{"formula": "PbCeV2O8", "sg": "#119", "xc": "r2SCAN shifted to the HSE06 gap", "theoretical onset above band gap [eV]": 0.17, "onset of direct absorption at 10 per μm [eV]": 2.07, "direct absorption at 589 nm [per μm]": 11, "efficiency of an ideal solar cell 0.5 μm thick by direct absorption [%]": 23.1}
{"formula": "BaCuInP2", "sg": "C2/m", "xc": "r2SCAN shifted to the HSE06 gap", "theoretical onset above band gap [eV]": 0.26, "onset of direct absorption at 10 per μm [eV]": 1.99, "direct absorption at 589 nm [per μm]": 16, "efficiency of an ideal solar cell 0.5 μm thick by direct absorption [%]": 22.1}
{"formula": "Y3AlVS7", "sg": "#173", "xc": "r2SCAN shifted to the HSE06 gap", "theoretical onset above band gap [eV]": 0.42, "onset of direct absorption at 10 per μm [eV]": 3.01, "direct absorption at 589 nm [per μm]": 0.00, "efficiency of an ideal solar cell 0.5 μm thick by direct absorption [%]": 7.5}
{"formula": "BaLa3Mn4O10", "sg": "#9", "xc": "r2SCAN+U shifted to the HSE06 gap", "theoretical onset above band gap [eV]": 0.14, "onset of direct absorption at 10 per μm [eV]": 1.75, "direct absorption at 589 nm [per μm]": 16, "efficiency of an ideal solar cell 0.5 μm thick by direct absorption [%]": 25.7}
{"formula": "K2PbPuBr8", "sg": "#10", "xc": "r2SCAN+rVV10 shifted to the HSE06 gap", "theoretical onset above band gap [eV]": 0.24, "onset of direct absorption at 10 per μm [eV]": 4.35, "direct absorption at 589 nm [per μm]": 3.2, "efficiency of an ideal solar cell 0.5 μm thick by direct absorption [%]": 24.4}
{"formula": "Ag3CuF6", "sg": "#148", "xc": "r2SCAN shifted to the HSE06 gap", "theoretical onset above band gap [eV]": 0.00, "onset of direct absorption at 10 per μm [eV]": 1.70, "direct absorption at 589 nm [per μm]": 56, "efficiency of an ideal solar cell 0.5 μm thick by direct absorption [%]": 28.6}
{"formula": "K2MgNp2Se6", "sg": "#12", "xc": "r2SCAN+rVV10 shifted to the HSE06 gap", "theoretical onset above band gap [eV]": 0.09, "onset of direct absorption at 10 per μm [eV]": 3.09, "direct absorption at 589 nm [per μm]": 0.00, "efficiency of an ideal solar cell 0.5 μm thick by direct absorption [%]": 9.7}
{"formula": "Rb2Sr2NpS6", "sg": "#12", "xc": "r2SCAN+rVV10 shifted to the HSE06 gap", "theoretical onset above band gap [eV]": 0.15, "onset of direct absorption at 10 per μm [eV]": 2.07, "direct absorption at 589 nm [per μm]": 13, "efficiency of an ideal solar cell 0.5 μm thick by direct absorption [%]": 23.5}
{"formula": "Ca3SnSe4", "sg": "Cmmm", "xc": "r2SCAN+rVV10 shifted to the HSE06 gap", "theoretical onset above band gap [eV]": 0.13, "onset of direct absorption at 10 per μm [eV]": 3.13, "direct absorption at 589 nm [per μm]": 0.00, "efficiency of an ideal solar cell 0.5 μm thick by direct absorption [%]": 11.6}
{"formula": "LaAgGe2S6", "sg": "#15", "xc": "r2SCAN shifted to the HSE06 gap", "theoretical onset above band gap [eV]": 0.18, "onset of direct absorption at 10 per μm [eV]": 3.00, "direct absorption at 589 nm [per μm]": 0.00, "efficiency of an ideal solar cell 0.5 μm thick by direct absorption [%]": 8.4}
{"formula": "Li5Ni4FeO10", "sg": "#12", "xc": "r2SCAN+U shifted to the HSE06 gap", "theoretical onset above band gap [eV]": 0.46, "onset of direct absorption at 10 per μm [eV]": 2.60, "direct absorption at 589 nm [per μm]": 0.00, "efficiency of an ideal solar cell 0.5 μm thick by direct absorption [%]": 11.4}
{"formula": "NaMo2(PO4)3", "sg": "#5", "xc": "r2SCAN+U shifted to the HSE06 gap", "theoretical onset above band gap [eV]": 0.06, "onset of direct absorption at 10 per μm [eV]": 3.55, "direct absorption at 589 nm [per μm]": 8.5, "efficiency of an ideal solar cell 0.5 μm thick by direct absorption [%]": 17.0}